With r2SCAN, we obtain for BeCdGe₂P₄(100) (space group #82) an adsorption energy of whole H2 in r2SCAN of -0.07 eV.
Calculations on Sc₆Se₅S(131) (space group #12) with r2SCAN yield an adsorption energy of whole H2 in r2SCAN of -0.16 eV.
Calculations on Ta₂SeS₂(10-1) (space group #11) with r2SCAN yield an adsorption energy of whole H2 in r2SCAN of -0.22 eV.
With r2SCAN, we obtain for the (010) facet of CrTiO₃(OH) (space group #26) an adsorption energy of whole H2 in r2SCAN of -0.13 eV.